Calculations on CoPt5 in C2/m with DFT-r2SCAN yield an elastic stiffness constant C44 of 67.2 GPa, an elastic stiffness constant C55 of 102 GPa, an elastic stiffness constant C66 of 107 GPa, an elastic stiffness constant C15 of -13.3 GPa, an elastic stiffness constant C25 of 8.9 GPa and an elastic stiffness constant C35 of 5.5 GPa.

With r2SCAN+U, we obtain for Mg2NiIrO6 in P21/c an elastic stiffness constant C11 of 247 GPa, an elastic stiffness constant C12 of 113 GPa, an elastic stiffness constant C13 of 103 GPa, an elastic stiffness constant C22 of 339 GPa, an elastic stiffness constant C23 of 117 GPa and an elastic stiffness constant C33 of 233 GPa.